Simulation summary

1. FeMg$_7$O$_8$ (space group P4/mmm, #123): OFR2 total magnetic moment per atom 0.2 μB per atom
2. Pd$_4$Mn$_3$Fe$_2$ (space group C2/m, #12): HISS (remark: not the ground state) total magnetic moment per atom 2.3 μB per atom